Within BLYP, trigonal N$_2$OTi$_6$ (space group No. 162) is found to have a density of states within about 0.2 eV of the Fermi level of 0.889 states/eV per atom.
Ca2Y2AgAuTe6 (space group Amm2) was studied in BEEF-vdW, where its mean electron mass equals 0.65 m_e.
orthorhombic BCZr$_2$ (space group No. 38) was studied in PET-MAD-S 1.6 (machine-learned potential), where its bulk modulus equals 180 GPa.
Within PET-MAD-S 1.6 (machine-learned potential), MgZnO2 (space group P4/mmm) (-3% uniaxial strain along [110]) is found to have an energy relative to the unstrained cell of 6.164 meV/atom and a uniaxial stress, positive in tension of -7.230 GPa.
Within LDA, triclinic Br$_8$Cd$_2$GeSn (space group No. 2) (remark: doubtful: it includes the strain energy of another functional's geometry) is found to have an energy of mixing from CdGeBr4 and CdSnBr4 in the C2/m structure of 3.417 meV/atom.
Within MVS, rhombohedral Lu$_2$N (space group No. 166) (lattice fixed to that of Y$_2$N) is found to have a density of states within about 0.2 eV of the Fermi level of 0.741 states/eV per atom.
Within MACE-MPA-0 (machine-learned potential), tetragonal CCuNiY$_2$ (space group No. 123) is found to have an energy of formation of -0.3 eV/atom.
Within LDA, hexagonal C$_2$Ru$_4$SSe (space group No. 187) is found to have an energy of formation of 0.3 eV/atom.
Within PBEsol, orthorhombic Au$_2$BiCs$_4$Sb (space group No. 38) (remark: without LO-TO splitting) is found to have a top optical phonon of 168 cm-1.
Within PBEsol, tetragonal GeO$_4$V (space group No. 82) (uniaxial strain ε = -3% along [001]) is found to have a lowest optical phonon at the zone centre (negative if imaginary) of 118.8 cm⁻¹.
Within HISS, Mg6GaSn (space group Amm2) (remark: doubtful: the k-mesh, or the interpolation on it, may be too coarse) is found to have a density of states within about 0.2 eV of the Fermi level of 0.362 states/eV per atom.
Within rev-vdW-DF2, hexagonal AgCu$_2$Ta (space group No. 187) is found to have a density of states within about 0.2 eV of the Fermi level of 0.546 states/eV per atom and a mean Fermi velocity of 5.315 10⁵ m/s.
monoclinic AuLiP$_2$ (space group No. 12) was studied in HSE06, where its calculated smallest direct gap equals 2.097 eV.
Within BEEF-vdW, orthorhombic AlIn$_4$P$_4$Sb (space group No. 44) (remark: doubtful) is found to have a hole mass (harmonic mean over directions) of 0.127 m_e.
Within r2SCAN, triclinic Au$_{10}$GeSn (space group No. 2) is found to have a density of states within about 0.4 eV of the Fermi level of 0.305 states/eV per atom, a highest zone-centre vibration of the computed cell of 126.9 cm⁻¹ and an energy of mixing from Au5Ge and Au5Sn in the C2/m structure of -0.286 meV/atom.
rhombohedral Mo$_2$V$_3$ (space group No. 166) (under 12 GPa) was studied in PBEsol, where its volume equals 13 Å³/atom.
monoclinic Ga$_2$STe$_4$ (space group No. 12) was studied in HSE06+D3(BJ), where its calculated band gap equals 0.5 eV.
Within DD-RSH-CAM, tetragonal AgLaMo$_2$O$_8$ (space group No. 82) (+3% (001) biaxial strain) is found to have a calculated band gap of 5.6 eV.
fluorite-type CoSi$_2$ (space group No. 225) (biaxially strained by +3% in the (110) plane, cell otherwise fixed) was studied in PBEsol, where its calculated band gap equals 0.0 eV.
orthorhombic Ge$_3$PbTi$_8$ (space group No. 44) was studied in PET-MAD-S 1.6 (machine-learned potential), where its lowest optical phonon at the zone centre (negative if imaginary) equals 80.24 cm⁻¹.
Sc2LuAlO6 (space group R-3) was studied in PBEsol (remark: without LO-TO splitting), where its top optical phonon equals 659 cm-1.
rhombohedral Hf$_2$InN (space group No. 166) was studied in HSE03, where its calculated band gap equals 0.0 eV.
Within r2SCAN, tetragonal Ba$_4$CaTe$_5$ (space group No. 139) (lattice fixed to that of Sr$_4$CaTe$_5$) is found to have a calculated band gap of 1.6 eV.
full-Heusler AlFe$_2$Ta (under 4 GPa) was studied in PBEsol (remark: without LO-TO splitting), where its top optical phonon equals 355 cm-1.
hexagonal AsCuZn (space group No. 186) was studied in SOGGA (remark: without LO-TO splitting), where its top optical phonon equals 242 cm-1.
tetragonal Mg$_4$O$_7$Zn$_3$ (space group No. 139) was studied in PBEsol, where its energy of formation equals -2.2 eV/atom.
Within HSE06, trigonal Ba$_3$GeO$_9$Sn$_2$ (space group No. 164) (lattice fixed to that of Ba$_3$PbSn$_2$O$_9$) is found to have a lowest optical phonon at the zone centre (negative if imaginary) of 80.24 cm⁻¹.
Within LDA, ScSb2S4Br (space group C2/m) (remark: doubtful: it includes the strain energy of another functional's geometry) is found to have an energy of formation of -1.0 eV/atom.
Within BLYP, tetragonal In$_2$Pd (space group No. 140) is found to have a calculated band gap of 0.0 eV.
Within HSE06, rhombohedral As$_2$Ba$_4$BrH (space group No. 166) is found to have a calculated band gap of 1.9 eV.
tetragonal O$_5$Sc$_2$Sr$_3$Te (space group No. 123) was studied in MACE-MPA-0 (machine-learned potential), where its shear modulus (Hill average) equals 44.98 GPa, its Young's modulus (Hill average) equals 114.3 GPa, its elastic constant C11 equals 157.3 GPa, its elastic constant C12 equals 89.01 GPa, its elastic constant C13 equals 42.54 GPa and its elastic constant C33 equals 113.1 GPa.
Within HSE06+D3(BJ), monoclinic SSbSe (space group No. 8) is found to have a mean electron mass of 0.22 m_e.